CdZnTe2 in R3m, neutral Te vacancy (next to 3 Cd and 1 Zn), 28-atom cell, from the pure elements / PET-MAD-S 1.6 (machine-learned potential) / defect formation enthalpy ΔHf: 2.31 eV
Cd2HgSeTe2 in P3m1, neutral Se vacancy, 24-atom cell, from the pure elements / r2SCAN / defect formation enthalpy ΔHf: 2.87 eV
Zr2CN in P-3m1, neutral Zr vacancy (next to 6 C), 36-atom cell, from the pure elements / PBEsol (remark: doubtful: it includes the strain energy of another functional's geometry) / defect formation enthalpy ΔHf: 9.04 eV
Al2Ni3Be in Cmmm, neutral Al on the Ni site (12-fold site), 24-atom cell, from the pure elements / LAK (remark: doubtful: it includes the strain energy of another functional's geometry) / defect formation enthalpy ΔHf: 1.00 eV
ordered W0.5Mo0.5C in Pmm2, neutral Mo-site vacancy, 32-atom cell, from the pure elements / PW91 (remark: doubtful: it includes the strain energy of another functional's geometry) / defect formation enthalpy ΔHf: 5.90 eV
AlGaIn2O6 in P-6m2, neutral Al on the In site, 30-atom cell, from the pure elements / r2SCAN (remark: doubtful: it includes the strain energy of another functional's geometry) / defect formation enthalpy ΔHf: -2.55 eV
Al4SiO8 in C2/m, neutral Al vacancy (4-fold site), 26-atom cell, from the pure elements / PBEsol / defect formation enthalpy ΔHf: 12.08 eV
Al2GaInO6 in R3, neutral Al-site vacancy (site 1 of 2), 40-atom cell, from the pure elements / MACE-MPA-0+D3(BJ) (machine-learned potential) / defect formation enthalpy ΔHf: 11.54 eV
ReNCl4 (rhenium nitride tetrachloride) in I4, neutral Cl-site vacancy, 24-atom cell, from the pure elements / rev-vdW-DF2 / defect formation enthalpy ΔHf: 1.61 eV
HfSSe in P3m1, neutral Se on the S site, under +1.5% of biaxial strain in the (0001) plane, 27-atom cell, from the pure elements / SevenNet-0+D3(BJ) (machine-learned potential) / defect formation enthalpy ΔHf: 0.48 eV
ordered Ge0.9Si0.1 in Cm, neutral Ge-site vacancy (site 6 of 9), 30-atom cell, Si-rich / PET-OMat-S (machine-learned potential) / defect formation enthalpy ΔHf: 2.38 eV
MoTiN2 in P3m1, neutral N-site vacancy (site 2 of 4), 32-atom cell, from the pure elements / r2SCAN / defect formation enthalpy ΔHf: 2.04 eV
rosiaite-type strontium metaantimonate, neutral Sb-site vacancy, 27-atom cell, from the pure elements / PBEsol+D3 / defect formation enthalpy ΔHf: 12.80 eV
Si2CGe in R3m, neutral Li interstitial, 32-atom cell, from the pure elements / SevenNet-0 (machine-learned potential) (remark: doubtful: it relaxed to a cell whose proportions differ from the given one's by over 8%) / defect formation enthalpy ΔHf: -0.51 eV
Al4CuRu in P4/mmm, neutral Ru on the Cu site, 24-atom cell, from the pure elements / PBEsol / defect formation enthalpy ΔHf: -1.47 eV
TaWN2 in P-6m2, neutral N-site vacancy, 36-atom cell, from the pure elements / r2SCAN / defect formation enthalpy ΔHf: 1.45 eV
K2AgBi in Cmcm, neutral Ag-on-Bi antisite, 32-atom cell, from the pure elements / PET-OMat-S (machine-learned potential) / defect formation enthalpy ΔHf: 1.89 eV
chalcopyrite BeSiAs2 in I-42d, neutral Si-on-Be antisite, 32-atom cell, from the pure elements / PBEsol / defect formation enthalpy ΔHf: 2.21 eV
TiTaSi2 in R-3m, neutral Si vacancy, 28-atom cell, from the pure elements / PBE / defect formation enthalpy ΔHf: 1.40 eV
ordered Si0.5Ge0.5 in Cm, neutral Si-site vacancy (next to 2 Ge and 2 Si), 36-atom cell, Ge-rich / LDA (remark: doubtful: it includes the strain energy of another functional's geometry) / defect formation enthalpy ΔHf: 3.40 eV
SnGeSi6O16 in C2, neutral O vacancy (site 4 of 8), 24-atom cell, from the pure elements / SevenNet-l3i5 (machine-learned potential) / defect formation enthalpy ΔHf: 3.56 eV
ordered Ge0.75Si0.25 in Cm, neutral Ge-site vacancy (site 1 of 9), 36-atom cell, Si-rich / r2SCAN+rVV10 (remark: doubtful: it includes the strain energy of another functional's geometry) / defect formation enthalpy ΔHf: 3.24 eV
Sn2CdMgO6 in Cm, neutral O-site vacancy (site 2 of 6), 30-atom cell, from the pure elements / SevenNet-l3i5 (machine-learned potential) / defect formation enthalpy ΔHf: 3.71 eV
TaWS2Se2 in P-6m2, neutral Li interstitial, 24-atom cell, from the pure elements / PET-OMat-S (machine-learned potential) (remark: doubtful: it includes the strain energy of another functional's geometry) / defect formation enthalpy ΔHf: -1.37 eV
MoTaS2Se2 in P-6m2, neutral S on the Se site, 24-atom cell, from the pure elements / MACE-MPA-0 (machine-learned potential) (remark: doubtful: it includes the strain energy of another functional's geometry) / defect formation enthalpy ΔHf: -0.31 eV
W4Nb in I4/mmm, neutral W on the Nb site, 25-atom cell, Nb-rich / r2SCAN / defect formation enthalpy ΔHf: 0.24 eV
ordered Hf0.5Zr0.5N in P-6m2, neutral Hf-site vacancy, 36-atom cell, from the pure elements / revPBE (remark: doubtful: it includes the strain energy of another functional's geometry) / defect formation enthalpy ΔHf: 3.32 eV
SnTe (tin(II) telluride) in R-3m, neutral Sn-site vacancy, under +0.75% of biaxial strain in the (0001) plane, 32-atom cell, Te-rich / PBEsol / defect formation enthalpy ΔHf: 0.49 eV
CaH12O6Br2 in P321, neutral Br interstitial, 42-atom cell, from the pure elements / MACE-MPA-0 (machine-learned potential) / defect formation enthalpy ΔHf: 0.64 eV
ZnHg2Te3 in P1, neutral Zn-site vacancy (site 2 of 2), 24-atom cell, from the pure elements / PBEsol / defect formation enthalpy ΔHf: 1.77 eV
BaSrIn4As4 in P-3m1, neutral Ba interstitial, 30-atom cell, from the pure elements / PET-OMat-S (machine-learned potential) / defect formation enthalpy ΔHf: -0.15 eV
Co2PtPdSi4 in Pm, neutral Co vacancy (next to 2 Co, 2 Pt and 6 Si), 32-atom cell, from the pure elements / MACE-MPA-0 (machine-learned potential) / defect formation enthalpy ΔHf: 1.71 eV